DFT results

Q: What does a collision-limit estimate on PBE0-D3(BJ) give for the gas-phase reaction [ZnH(SMe)]2 → 2 ZnH(SMe) (remark: not checked against measurements)?
A: The log10 of an upper bound on the high-pressure rate constant in s⁻¹ at 200 °C is 5.5, the log10 of an upper bound on the high-pressure rate constant in s⁻¹ at 300 °C is 7.8 and the log10 of an upper bound on the high-pressure rate constant in s⁻¹ at 400 °C is 9.4.

Task: estimate the RPBE//r2SCAN+rVV10 result for the etch reaction Ru(s) + CO(g) → Ru(CO)(g) of Ru bulk (space group P63/mmc) (remark: only r2SCAN+rVV10 has a lab check's verdict).
Answer: overall reaction energy, normalised to the number of atoms removed 3.46 eV

Task: estimate the one-shot HSE06 on r2SCAN+rVV10 orbitals and geometries result for a free-standing (100) film of 6 cation layers cut from antipolar orthorhombic (Pbca) HfO2 (indexed on a 10.0 × 5.2 × 5.0 Å cell, with 1 HCl taken up on each face per 26 Å² cell) (remark: not checked against measurements; sensitive to the arrangement of H; the k-mesh can miss a band edge).
Answer: ionisation potential averaged over the two faces 8.89 eV, electron affinity averaged over both surfaces 3.15 eV and computed band gap E_g (counting any surface states) 5.74 eV

Task: estimate the GGA-PBEsol result for the band of the bend of SiH bonded to three Si (4 modes per cell) at the reacting site before the step AsH3(g) → AsH2* + H* (at two bonded surface atoms (bare Si and bare Si)) on Si(110) covered with hydrogen except at the reacting site (cell area 1.3 nm²) (remark: not checked against measurements).
Answer: per-cell infrared absorption intensity for light polarized normal to the surface 1.4 km/mol

Task: estimate the r2SCAN-D4//ωB97X-D3(BJ) result for the gas-phase dissociative electron attachment e⁻ + Mo(O)HCl → MoHCl + O⁻ (remark: not checked against measurements).
Answer: thermochemical threshold at 0 K 5.23 eV

Q: What does r2SCAN+rVV10 give for the reaction [C4H9S]* + Ru(tmm)(CO)3 → [C4H9S]Ru(tmm)(CO)2* + CO (Ru(tmm)(CO)3 = tricarbonyl(trimethylenemethane)ruthenium) at a full inhibitor layer of butanethiol (bound by BuSH → C4H9S* + ½ H2; 5.9 per nm²), less one molecule per cell, on bare Mo(110) slab (1.54 nm² supercell) (remark: not checked against measurements; the separated products may be too high)?
A: The reaction energy from the separated reactants to the separated products is 0.97 eV.

Task: estimate the PBE0-D3(BJ)/SMD//B3LYP-D4 result for H₂PO₄⁻-induced splitting of Hf(OH)₃-OHf(OH)₃ (HfO₂ model cluster) at its Hf–O bond under aqueous conditions (3 additional explicit waters, etchant concentration 1 mol/L, via initial coordination of the entering group to the metal) (remark: this method missed its lab check; the change with temperature is unreliable; the metal has fewer neighbors than in many solids, so may react far more easily than its film; the metal may hold too few waters; ωB97M-V's barriers on metals are below measured ones; forms with a further bridge, which can be much lower, were left out).
Answer: common logarithm of the transition-state theory (TST) rate per bond per second in 1 molar etchant at 80 °C 2.8 and common logarithm of the transition-state theory (TST) rate per bond per second in 1 molar etchant at 160 °C 4.4

Q: What does r2SCAN+rVV10 give for the etch step (*O)3SiCl + HCl(g) → (*O)2SiCl2 + *OH (HCl breaking the Si-O back bond) on single-silanol-terminated (101) surface of α-cristobalite SiO₂ with a hydroxyl density of 4.9 nm⁻² (1.63 nm² surface cell) (remark: charges from the smooth valence density)?
A: The Bader charge on the reacting O in the TS is -1.52 e, the Bader charge on the reacting Si in the TS is 3.09 e, the Bader charge on the reacting Cl in the TS is -0.73 e and the Bader charge on the reacting H in the TS is 0.67 e.

Task: estimate the LAK on r2SCAN geometries result for an H atom (neighbours In at 1.75 Å (which has 4 O); nearest O at 2.77 and 2.84 Å) at interstitial H (charge -1; as H on metal; nearest metals In at 1.7 Å, Ga at 2.8 Å, Ga at 3.5 Å and Zn at 3.7 Å) in amorphous InGaZnO₄ with a low mass density of 4.75 g cm⁻³ (remark: such values missed their lab check, which had only other elements; a learned potential made the glass; usually not the lowest form at this charge).
Answer: NQCC C_Q for ²H 0.057 MHz and quadrupolar asymmetry 0.07

Q: What does ωB97M-V without VV10//ωB97X-D3(BJ) give for gaseous TaOI (name: iodooxotantalum) (remark: a ground state's spin is unsure)?
A: The dipole moment is 3.41 D.

Q: What does transition-state theory on PBE0-D3(BJ) give for the gas-phase reaction Rh(iPr-amd)(CO)2 + H2 → RhH(CO)2 + HiPr-amd (iPr-amd: N,N'-diisopropylacetamidinato) (remark: not checked against measurements; the saddle lies below the separated products; oxidative addition wasn't searched)?
A: The log10(k′/s⁻¹), with k′ the pseudo-first-order rate constant at 100 Pa co-reactant and 200 °C is -5.1, the log10(k′/s⁻¹), with k′ the pseudo-first-order rate constant at 100 Pa co-reactant and 300 °C is -3.6 and the log10(k′/s⁻¹), with k′ the pseudo-first-order rate constant at 100 Pa co-reactant and 400 °C is -2.5.

Q: What does HSE06 at r2SCAN's lattice give for vanadium (V, which isn't a vacancy) on Si's site next to interstitial H in 4H-SiC (space group P63mc) (4H polytype, charge +1, C1 but nearly Cs symmetry, local vibrational mode: the 2nd highest of 2) (remark: may lie within the host's longitudinal optical band)?
A: The harmonic frequency ω is 971 cm-1.

Task: estimate the r²SCAN result for interstitial H near the interface of pseudomorphic Si on Si0.75Ge0.25(001) (Δz = 1.3 Å into Si from interface 1, 2 Si bonded in the +1 state, 1 Si in the -1 state) (remark: one site in one model; shallow levels aren't counted).
Answer: lowest-energy charge state with the Fermi level at the Si₀.₇₅Ge₀.₂₅ valence band edge 1 e and thermodynamically stable charge state at E_F = E_CBM in Si₀.₇₅Ge₀.₂₅ -1 e

Q: What does rev-vdW-DF2//r2SCAN+rVV10 give for the reaction C5H7O2* + H2O → Hacac + OH* at a full inhibitor layer of acetylacetone (enol) (bound by Hacac → C5H7O2* + ½ H2; 2.7 per nm²) on bare W(110) (1.48 nm² cell) (remark: r2SCAN+rVV10 missed its lab check on layers' densities and losses)?
A: The energy barrier with respect to the adsorbed state is 0.55 eV, the energy of the transition state with respect to the separated reactants is 0.26 eV, the final-state energy with products adsorbed, relative to reactants at infinite separation is 0.15 eV, the reaction energy from the separated reactants to the separated products is 2.14 eV, the annealed-surface reaction energy, separated reactants to separated products is 1.63 eV and the reaction energy for desorption of the gaseous product is 1.99 eV.

Q: What does HSE06 (partly with r2SCAN force constants) + T-matrix and Boltzmann transport give for a S substitutional on N in β-N₄Si₃ (space group P6₃/m) (1 × 10²⁰ cm⁻³ defects of charge +1 at the N(2c) site on the C_3 axis, excluding scattering by free carriers) (remark: the same calculation in r2SCAN missed its lab check on dopants that give free carriers; the defect's scattering is probably a little low; this method makes the pure crystal's conductivity far too high)?
A: The lattice thermal conductivity perpendicular to the c axis at room temperature is 92.0 W/m·K and the phonon thermal conductivity parallel to the c-axis at room temperature is 185 W/m·K.

Task: estimate the harmonic transition-state theory on RPBE//rev-vdW-DF2 result for CH₃C(N)NC(CH₂)O(ads) → CH₃C(N)NC(CH)O(ads) + H(ads) on the Cu(111) surface.
Answer: log10 k_f(200 °C) in s⁻¹ 0.2, log10 k_f(300 °C) in s⁻¹ 2.5, log10 k_f(400 °C) in s⁻¹ 4.1 and log10 of the reverse rate constant in s⁻¹ at 300 °C, per site at unit coverages 8.5